{"compound": "Ti3Co3GeSi2", "space_group": "P-6", "system": "+3% uniaxial strain along [0001], other dimensions held", "method": "GGA-PBEsol", "D(E) averaged from about 0.2 eV below to about 0.2 eV above E_F [states/eV per atom]": 0.722, "E(ε) − E(0) [meV atom⁻¹]": 9.923, "applied uniaxial stress (σ > 0 for tension) [GPa]": 8.426}
{"compound": "LaPd₄Al₃", "space_group": "C2/m", "system": "+1% biaxial strain in the (0001) plane", "method": "TM", "D(E) averaged from about 0.2 eV below to about 0.2 eV above E_F [states/eV per atom]": 0.527}